Calculated properties

Q: What does DFT-LDA give for Hg3S2Se (#156)?
A: The volume is 26 Å³/atom.

Q: What does optB86b-vdW give for SbTaO4 (#65) (remark: doubtful)?
A: The hole mass (harmonic mean over directions) is 1.490 m_e.